## Si5C4Sn (No. 160), P = 20 GPa
MACE-MPA-0 (machine-learned potential) results
atomic volume: 11.4 Å^3/atom